Computed values

Compound & Symmetry & System & Method & Remark & Result \\
\hline
glassy In2O3 & - & O atom (bonded to 4 In at 2.12 to 2.40 Å), non-defective cell, melt-quench realization 4 & r2SCAN & such values missed their lab check; a learned potential made the glass & NQCC C_Q for ¹⁷O 3.49 MHz; asymmetry parameter η of the electric field gradient tensor 0.74 \\
hydrogen interstitial in low-density a-InGaZnO4 with a density of 5.24 g cm⁻³ & - & sample #7 (168 atoms), Fermi level at the CBM, relative to ½H2 & DD-PBE0 & a learned potential made the glass; the activation energy is too high, to judge by measurements & E_form,min + E_mig (long-range), charge +1 0.86 eV \\
clean C54-TiSi2(001) & - & reacted H2O2 (split into OH (on Ti) and OH (on Si and Ti)), adsorbed at a surface density of 0.64 × 10¹⁴ per cm² & r2SCAN on r2SCAN+rVV10 geometries & the thin slab distorts; the surface is metastable, as it has a lower form; other products may be lower & work function after adsorption 3.75 eV \\
isolated neutral Zn–Ta diatomic system & - & lowest-energy spin-unrestricted solution found & scalar-relativistic r2SCAN & - & expectation value of the total spin-squared operator S² at r = 2.4 Å 8.76; expectation value of the total spin-squared operator S² at r = 2.6 Å 8.77 \\
bare α-quartz SiO2(0001), closed by siloxane bridges & - & recoil ejection of O from the surface, 1.44 nm² slab at 0 K, outermost O launched along the outward normal, 2 bonds to substrate Si & r2SCAN & - & mean length of its O-Si bonds to the surface (before the kick) 1.61 Å; atoms-in-molecules (AIM) charge on the kicked O before the impulse -1.61 e; mean Bader charge on the bonded Si neighbors before the kick 3.22 e \\
single-atom Cl adsorbate on the mixed Al+Rh termination of RhAl(110) & - & - & optB88-vdW//rev-vdW-DF2 & the same calculation in rev-vdW-DF2 missed its lab check on binding energies & harmonic Gibbs free energy of adsorption at 10 Pa and 200 °C -2.51 eV; harmonic Gibbs free energy of adsorption at 10 Pa and 300 °C -2.31 eV; harmonic Gibbs free energy of adsorption at 10 Pa and 400 °C -2.10 eV \\
amorphous In-Ga-Zn oxide (In:Ga:Zn = 3:1:2) & - & Zn atom (neighbours O at 1.92, 1.95, 1.96 and 2.00 Å; nearest metal Zn at 2.80 Å), defect-free, quenched sample 4 & r2SCAN ΔSCF & not checked against measurements; a learned potential made the glass & Zn 2p XPS binding energy shift vs. the mean over Zn atoms in the defect-free film -0.11 eV \\
cubic Ir & Fm-3m & Ir-site In impurity at the 60° dislocation (b = 1/2⟨110⟩), b = 1/2⟨110⟩, ξ ∥ ⟨110⟩, (111) glide plane, defect repeated periodically every 8.1 Å along the line & PBEsol & - & dNN(In) in the bulk 2.73 Å; Löwdin atomic charge on In (bulk) -0.73 e \\